We ran DFT (PBEsol) on Ga₄Ir₃RuY₂ (P-4m2) and found that its density of states within about 0.4 eV of the Fermi energy is 0.554 states/eV per atom. When the (110) surface of Hf3TaRh2 (P4/mmm) (9.2 Å film) is calculated with DFT (PBEsol), the E_vac − EF is 4.16 eV. When a beta-bismuth fluoride(100) slab (13.0 Å thin film) is calculated with HSE06 hybrid DFT, the ionization energy is 8.34 eV. We ran r2SCAN meta-GGA on an Al₂Sn₂Sr₃(100) slab (Immm) (4.5 Å thin film) and found that its nearest-neighbor distance averaged over all atoms is 2.927 angstrom, its height difference between the highest and lowest nuclei in the film is 2.941 angstrom and its shortest interatomic contact is 2.531 angstrom. When a GaPd₈Te₂(010) slab (P-1) (12.0 Å thin film) is calculated with HSE06 hybrid DFT, the density of states within about 0.2 eV of the Fermi energy is 0.356 states/eV per atom. We ran r2SCAN+D3(BJ) on SSe₇TaW₃ (Cm) and found that its cell length a is 26.43 angstrom, its b-axis lattice constant is 3.318 angstrom, its lattice parameter c is 5.756 angstrom and its interaxial angle β in the conventional cell is 102.6 degrees. We ran r2SCAN meta-GGA on the (001) surface of Ba4PtP (C2/c) (12.7 Å film) and found that its nearest-neighbor distance averaged over all atoms is 3.109 angstrom, its height difference between the highest and lowest nuclei in the film is 9.901 angstrom and its shortest interatomic contact is 3.048 angstrom. When Ag₅Au₅Sn₂ (C2/m) is calculated with AM05, the density of states within about 0.4 eV of the Fermi energy is 0.281 states/eV per atom. When a BaLaTe₂(11-20) slab (R-3m) (9.3 Å thin film) is calculated with MACE-MPA-0 (machine-learned potential), the specific surface energy is 0.57 J m-2. When a CuMg₂Ni(110) slab (Fm-3m) (8.7 Å thin film) is calculated with r2SCAN meta-GGA, the nearest-neighbor distance averaged over all atoms is 2.588 angstrom, the height difference between the highest and lowest nuclei in the film is 6.986 angstrom and the shortest interatomic contact is 2.535 angstrom. We ran MACE-MPA-0 (machine-learned potential) on a CoPd₃(100) slab (I4/mmm) (7.6 Å thin film) and found that its specific surface energy is 1.66 J m-2. When a V_Te[0] center (site 3 of 9) in InSb₅Te₉ (P3m1) (45-atom simulation cell) is calculated with HSE06 hybrid DFT, the calculated max. energy gap near EF is 0.428 eV and the calculated energy gap between occupied and unoccupied states is 0.428 eV.